DFT results

DFT (r2SCAN) gives baryte (barium sulphate) a theoretical largest energy gap near the Fermi level of 7.014 eV and a theoretical energy gap between occupied and unoccupied states of 7.014 eV.

DFT (r2SCAN) gives substitutional arsenic on the silicon site (next to 5 Ni, 2 Pd and 2 Pt) in platinum palladium nickel silicide (PtPd2Ni5Si4) in Pm (1 in 8) a substitutional energy of 1.0 eV.

DFT (r2SCAN) gives a (110)-oriented surface of Ta-W-Mo compound Ta3W4Mo in P4/mmm (11.3 Å film) a workfunction of 4.8 eV.

DFT-PBEsol predicts that HfTa4C2N2 in C2/m has a theoretical electronic band gap of 0.0 eV.

DFT (LDA) predicts that K2MnCl4Br2 in I4/mmm (remark: doubtful: it includes the strain energy of another functional's geometry) has a formation energy from the elements of -1.5 eV/atom.

r2SCAN+D3(BJ) predicts that NbW3S7Se in P3m1 has a lattice parameter a of 3.220 angstrom and a c lattice constant of 24.83 angstrom.

DFT (LDA) predicts that a (100)-oriented surface of palladium copper phosphide (Pd7CuP2) in I4/mmm (5.8 Å film) (remark: doubtful: it includes the strain energy of another functional's geometry) has an E_surf of 1.7 J/m^2.

hybrid DFT (HSE06) predicts that S substituting for P (site 3 of 3) in B5P3AsSb in R3m (1 in 12) has a theoretical energy gap between occupied and unoccupied states of 0.000 eV.

v2-sregTM predicts that a neutral cesium vacancy defect in cesium palladium telluride (CsPdTe) in C2/m (36-atom cell) has a DOS near EF (about ±0.4 eV) of 0.446 states/eV per atom.

DFT (r2SCAN) predicts that a (100) slab of Hf-Ti-Al compound HfTi2Al2 (about 7 Å thick (on the ordered crystal's own axes), with Mg for the outermost Al) (remark: doubtful) has a workfunction of 3.8 eV.

DFT (r2SCAN) predicts that the (001) surface of SrCaInN in Cmcm (7.4 Å film) has a mean distance to the closest neighbouring atom of 2.562 angstrom, a film thickness (nucleus to nucleus) of 5.424 angstrom and a min. internuclear distance of 2.375 angstrom.

hybrid DFT (HSE06) predicts that the HfPo(11-20) surface in P6_3/mmc (7.4 Å film) has a DOS near EF (about ±0.4 eV) of 0.388 states/eV per atom.

DFT (r2SCAN) gives substitutional sulfur on the tellurium site (5-fold site) in a sheet of SnGeTe2 (1 in 18) a substitutional energy of -0.5 eV.

vdW-DF-cx gives the Ru-Ir-Co compound RuIr3Co2 in P-1 (remark: not the ground state) a net spin moment of 0.3 Bohr magnetons per atom.

DFT (r2SCAN) gives a (100)-oriented surface of iron silicide (Fe8Si) in I4/mmm (10.9 Å film) a DOS near EF (about ±0.2 eV) of 0.766 states/eV per atom, a degree of spin polarisation around EF of -54.57 % and a highest spin moment of any atom of 3.057 Bohr magnetons.

mBJ gives ScInGaCrO6 in R3 a net spin moment of 0.3 Bohr magnetons per atom.